DFT results

| compound | space group | functional | result | measured |
|---|---|---|---|---|
| monoclinic selenium | C2/m | r2SCAN+D3 | mass density 5.11 g cm⁻³; decomposition energy (negative if stable) 89 meV/atom | Se (hexagonal (metallic), P3121): density = 4.79 g/cm³ |
| Si2O3(OH)2 | C2 | DD-r2SCANH | DD-r2SCANH minimum direct gap minus fundamental gap 0.04 eV | - |